Calculated properties

Crystal  System  Functional  max. bond angle Cl-Ge-N [°]
gaseous GeCl3(NCO)⁺  doublet, cation of: trichloro(isocyanato)germane  ωB97X-D3(BJ)  104
gaseous GeCl3(NH2)⁻  doublet, anion of: aminotrichlorogermane  ωB97X-D3(BJ)  106